Calculated properties

| crystal | case | method | remark | result |
|---|---|---|---|---|
| a-In–Ga–Zn–O with cation ratio In:Ga:Zn = 3:1:2 | O atom (bonded to 2 In and 2 Zn at 1.94 to 2.16 Å), quenched structure 5, no defects | r²SCAN | such values missed their lab check; a learned potential made the glass | ¹⁷O quadrupole coupling constant (C_Q) -1.80 MHz; η_Q 0.35 |
| gaseous SeCl | - | PBE0-D3(BJ) | - | Se-L bond length (L bound through Cl) 2.117 Å; partial charge on the central Se from IAO population analysis 0.13 e; Bader partial charge on the Se centre 0.30 e |